DFT results

4H-silicon carbide, vacancy-Al pair (VSi–AlSi), hk configuration on the Si sublattice, M = 1 μB (q = 0) and 2 μB (q = -1), metastable geometry in the 0 charge state
functional: HISS
remark: the same atoms are lower as another defect; may be a broken-symmetry spin state; the spin is unsure; the pair isn't bound at some charges; from an extrapolated curve; such barriers missed their lab check, and real ones can be far lower
classical barrier for hole capture at charge state -1 (configuration-coordinate diagram): 0.09 eV